Computed values

## AlInB6P4Sb4 (Cm)
DFT-PBE results
average volume per atom: 17.6 Å³/atom

## TaWSe4 (P-6m2, hexagonal), neutral vacant tantalum site, 24-atom cell
PBE+D3(BJ) results
average DOS within approximately ±0.4 eV of the Fermi level: 0.273 states/eV per atom

## W (Im-3m), neutral W interstitial, 32-atom cell, from the pure elements
rSCAN results
remark: doubtful: it includes the strain energy of another functional's geometry
ΔE_f: 12.65 eV

## HfZr2N3 (Cm), neutral N vacancy (site 1 of 6), 36-atom cell, from the pure elements
SevenNet-0 (machine-learned potential) results
ΔE_f: 3.26 eV